Calculated properties

Crystal & Space group & Functional & Remark & Result \\
\hline
KAuSnS4 & P-1 & DFT-HSE06 & - & calculated E_gap 2.25 eV \\
K3InBr2Cl2 & Cmmm & the Bethe-Salpeter equation (on r2SCAN's bands) & - & BSE binding energy of the lowest singlet exciton 0.871 eV; first bright exciton energy above S_1 0.000 meV; splitting between the lowest singlet and the first non-dark singlet 0.000 meV; E(S_1) − E(T_1) 1053.4 meV \\
YHTe & P-6m2 & r2SCAN+rVV10 & - & formation enthalpy -1.37 eV atom⁻¹ \\
BaMn2Bi2 & P-3m1 & r2SCAN, averaged at 300 K & - & avg. m_h* 0.41 m0 \\
Y2Zn3P4 & P2_1/m & DFT-r2SCAN & - & magnetic moment 0.00 Bohr magnetons per atom \\
PbHg2SeS2 & R3m & HSE06+D3 & - & magnetic moment 0.00 Bohr magnetons per atom \\
PbBi2Po2S2 & R-3m & r2SCAN, of the electrons alone, at long wavelengths & - & birefringence 0.628; refraction index 4.514 \\
Ca3N & P-3m1 & DFT-r2SCAN & - & mean atomic volume 27.9 A^3/atom \\
K2LiNbO4 & P2_1 & DD-r2SCANH with spin-orbit coupling & - & bandgap difference (lowest direct − fundamental, DD-r2SCANH) 0.03 eV \\
nickel hexafluorosilicate & R-3 & r2SCAN+U & the magnetic order is undecided & highest magnetic moment on any atom 1.78 μB; μ_0M 0.27 T; energy of the lowest non-ferromagnetic order relative to the ferromagnetic state 0.0 meV per magnetic atom \\
NaGaI4 & Pc & r2SCAN+rVV10 & - & magnetic moment 0.00 Bohr magnetons per atom \\
RbCl3 & Pnnm & r2SCAN+rVV10 & - & pressure dependence of the mean index of refraction d⟨n⟩/dP 66.72 10⁻³ per GPa; largest stress-optical coefficient 143.5 per TPa; maximum acousto-optic figure of merit M_2 for longitudinal waves 178.44 10⁻¹⁵ s³/kg; maximum n⁷p²/(ρv) for Brillouin scattering 1481.5 10⁻⁹ m² s/kg \\
LiMgSb & P6_3mc & DFT-r2SCAN & - & formation enthalpy -0.62 eV atom⁻¹ \\
molybdenum diselenide & P6_3/mmc & strained cells' levels (r2SCAN, without spin-orbit coupling) & - & valence-band deformation potential 4.1 eV \\
Nb2CuC MAX phase & - & DFT-PBEsol & - & density ρ 7.93 g/cc; DOS(E_F) 0.74 per eV per atom \\
Ba6N3HBr2 & P-3m1 & r2SCAN+rVV10 & - & density ρ 5.26 g/cc; decomposition energy ΔE_d (compound minus competing phases) 9 meV per atom; atomisation energy per atom 3.99 eV atom⁻¹ \\